{"formula": "dissociative (e,2e) reaction of gas-phase GeH2I leading to neutral GeHI and the H⁺ ion", "xc": "r2SCAN-D4//ωB97X-D3(BJ)", "remark": "not checked against measurements", "E_th (thermochemical, 0 K) [eV]": 15.67}
{"formula": "gas-phase ion-pair formation e⁻ + ZnMe(CH2SiMe3) → Zn(CH2SiMe3)⁺ + CH3⁻ + e⁻", "xc": "PBE0-D3(BJ)//ωB97X-D3(BJ)", "remark": "not checked against measurements", "E_th (thermochemical, 0 K) [eV]": 9.99}
{"formula": "gas-phase dissociative electron attachment e⁻ + As(OEt)2 → As(OEt) + OEt⁻", "xc": "PBE0-D3(BJ)//ωB97X-D3(BJ)", "remark": "not checked against measurements", "E_th (thermochemical, 0 K) [eV]": 1.39}
{"formula": "dissociative (e,2e) reaction of gas-phase GeHBr3 leading to neutral GeBr3 and the H⁺ ion", "xc": "B2GP-PLYP-D3(BJ)//ωB97X-D3(BJ)", "remark": "not checked against measurements", "E_th (thermochemical, 0 K) [eV]": 16.65}
{"formula": "gas-phase dissociative ionization e⁻ + AlMe(O2CH) → AlMe⁺ + O2CH + 2 e⁻", "xc": "r2SCAN-D4//ωB97X-D3(BJ)", "remark": "not checked against measurements", "E_th (thermochemical, 0 K) [eV]": 11.80}
{"formula": "gas-phase dissociative ionization e⁻ + BMe2I → BMe2⁺ + I + 2 e⁻", "xc": "PBE0-D3(BJ)//ωB97X-D3(BJ)", "remark": "not checked against measurements", "E_th (thermochemical, 0 K) [eV]": 9.76}
{"formula": "the gas-phase dissociative electron attachment e⁻ + GeCl3(OH) → GeCl2(OH) + Cl⁻", "xc": "CCSD(T)//ωB97X-D3(BJ)", "remark": "not checked against measurements", "E_th (thermochemical, 0 K) [eV]": 0.41}
{"formula": "the gas-phase dissociative electron attachment e⁻ + TiCl3(NH2) → TiCl2(NH2) + Cl⁻", "xc": "r2SCAN-D4//ωB97X-D3(BJ)", "remark": "not checked against measurements", "E_th (thermochemical, 0 K) [eV]": 0.70}
{"formula": "gas-phase dissociative electron attachment e⁻ + InCl2(dmp) → InCl(dmp)⁻ + Cl", "case": "dmp: 3-dimethylaminopropyl", "xc": "ωB97M-V//ωB97X-D3(BJ)", "remark": "not checked against measurements", "E_th (thermochemical, 0 K) [eV]": 2.59}
{"formula": "gas-phase dissociative ionization e⁻ + SnCl3(acac) → SnCl3⁺ + acac + 2 e⁻", "case": "acac: acetylacetonato", "xc": "r2SCAN-D4//ωB97X-D3(BJ)", "remark": "not checked against measurements", "E_th (thermochemical, 0 K) [eV]": 11.77}
{"formula": "electron-impact fragmentation of CF2=CH gas into the cation CF2C⁺ and the atomic anion H⁻", "case": "parent molecule: 2,2-difluorovinyl radical", "xc": "r2SCAN-D4//ωB97X-D3(BJ)", "remark": "not checked against measurements", "E_th (thermochemical, 0 K) [eV]": 14.62}
{"formula": "gas-phase dissociative ionization e⁻ + SnCl3(NHMe) → SnCl3⁺ + NHMe + 2 e⁻", "xc": "PBE0-D3(BJ)//ωB97X-D3(BJ)", "remark": "not checked against measurements", "E_th (thermochemical, 0 K) [eV]": 11.27}
{"formula": "dissociative (e,2e) reaction of gas-phase GeCl2I2 leading to neutral GeCl2I and the I⁺ ion", "xc": "CCSD(T)//ωB97X-D3(BJ)", "remark": "not checked against measurements", "E_th (thermochemical, 0 K) [eV]": 12.68}
{"formula": "dissociative electron attachment to gas-phase FSO3H producing SO2F⁻ and OH", "case": "parent molecule: fluorosulfonic acid", "xc": "ωB97M-V//ωB97X-D3(BJ)", "remark": "not checked against measurements", "E_th (thermochemical, 0 K) [eV]": 0.01}
{"formula": "gas-phase dissociative ionization e⁻ + Rh(MeCp)(CO)2 → Rh(CO)2 + MeCp⁺ + 2 e⁻", "xc": "B2GP-PLYP-D3(BJ)//ωB97X-D3(BJ)", "remark": "not checked against measurements; a ground state's spin is unsure", "E_th (thermochemical, 0 K) [eV]": 11.97}
{"formula": "gas-phase electron-impact dissociative ionization NbCl5(NH3) + e⁻ → NH3⁺ + NbCl5 + 2e⁻", "xc": "ωB97M-V//ωB97X-D3(BJ)", "remark": "not checked against measurements", "E_th (thermochemical, 0 K) [eV]": 11.21}